DFT results

Re2S3Se (P3m1) by rev-vdW-DF2 -> V/N 18.2 A^3/atom